At the HSE06 on r²SCAN geometries level, a Zn atom (neighbours O at 1.98, 2.00 and 2.00 Å; H at 1.66 Å; nearest metal Zn at 2.66 Å; 1.66 Å from the defect) at an O vacancy holding two H (charge +2; as one H on metal and a hydroxyl; the missing O was bonded to 1 Ga and 3 Zn; nearest metals Zn at 1.8 Å, Zn at 1.9 Å, Zn at 2.7 Å, Ga at 3.1 Å and In at 3.4 Å) in InGaZnO4 in the amorphous state (remark: such values missed their lab check; a learned potential made the glass) shows a ⁶⁷Zn quadrupole coupling constant (C_Q) of -13.6 MHz and a quadrupole asymmetry parameter η of 0.45.